Computed values

According to rev-vdW-DF2, an atomically thin sheet of Pb$_2$Bi$_2$S$_5$ (bilayer, one layer rotated by 180°, S over deeper-lying S) has a bilayer binding energy of 0.284 J m⁻². At the HSE06+D3 level, a sheet of MgSnSi2O6 (two layers, parallel, Sn over Mg) shows a bilayer binding energy of 0.321 J m⁻².